Simulation summary

crystal & symmetry & case & functional & remark & result \\
\hline
CuHf$_4$Zr & P4/mmm & - & MACE-MPA-0 (machine-learned potential) & - & lowest optical phonon frequency at Γ (imaginary shown as negative) 50.76 1/cm \\
ScHf2TaC4 & P2/m & neutral Sc-on-Ta antisite, 32-atom cell & DFT-LDA & - & electronic density of states near the Fermi level (within about 0.4 eV) 0.225 states/eV per atom \\
InTa$_3$ & Pm-3n & - & optB88-vdW & - & electronic density of states near the Fermi level (within about 0.4 eV) 1.240 states/eV per atom \\
Mg3Pb4Se7 & C2/m & (110) surface, 8.0 Å film & r2SCAN meta-GGA & - & ionization potential (IP) 5.23 eV \\
Mg2SiO4 & P-3m1 & Ru substituting for Mg (site 1 of 2), 1 in 8 & HSE06 hybrid DFT & - & a-axis lattice constant 5.944 angstrom; lattice constant c 4.772 angstrom; average distance from the dopant site to its 6 nearest neighbors 2.216 angstrom; relative variation of the volume per atom -0.145 % \\
Ir$_4$Ru$_5$ & I4/mmm & (100) slab, 4.0 Å slab & r2SCAN meta-GGA & - & electronic density of states near the Fermi level (within about 0.2 eV) 1.109 states/eV per atom \\
AuSbSn$_2$ & R-3m & (11-20) slab, 8.4 Å slab & TM & - & vacuum work function 4.39 eV \\
RbAg3Te2 & C2/m & - & TM & doubtful: it includes the strain energy of another functional's geometry & E$_f$ -0.38 eV/atom \\
Al$_5$AsPSb$_3$ & R3m & substitutional Si on the Al site (next to 3 P and 1 Sb), sublattice concentration 1/20 & DFT (PBEsol) & doubtful: the moment doesn't fit the electron count, so bands are partly filled on this k-mesh & net spin magnetisation per cell 0.556 μ_B; maximum local spin moment 0.102 μ_B \\
Cd4Hg4Se2TeS5 & Cm & - & DFT (PBEsol) & - & enthalpy of mixing ΔH$_{mix}$ from the P3m1 end members Cd$_2$Hg$_2$SeTe$_3$ and Cd$_2$Hg$_2$SeS$_3$ 4.925 meV atom⁻¹ \\
CuGe$_2$Mg$_2$Ni & Ibam & - & OFR2 & - & electronic density of states near the Fermi level (within about 0.4 eV) 0.449 states/eV per atom \\
SSe$_4$Sn$_5$ & I4/mmm & (001) slab, 14.8 Å slab & DFT-LDA & doubtful: it includes the strain energy of another functional's geometry & surface formation energy 0.40 J/m2 \\
B$_6$Y & Pm-3m & (110) slab, 8.6 Å slab & HSE06 hybrid DFT & doubtful: it includes the strain energy of another functional's geometry & surface formation energy 2.98 J/m2 \\
AgCu$_2$PS$_4$ & Pmn2$_1$ & substitutional Sn on the Cu site, sublattice concentration 1/8 & r2SCAN meta-GGA & - & net spin magnetisation per cell 1 μ_B; maximum local spin moment 0.201 μ_B \\
SSe$_3$Sn$_2$ & Cm & 2D slab, 1-layer & rVV10 & - & E$_f$ -0.24 eV/atom \\
Ba$_2$H$_6$LiNa & P4/mmm & neutral antisite Na on the Li sublattice, simulation box of 40 atoms & HSE06 hybrid DFT & - & calculated widest DOS gap near the Fermi level E$_F$ 3.098 eV; calculated energy of the lowest unoccupied state relative to the highest occupied state 3.098 eV \\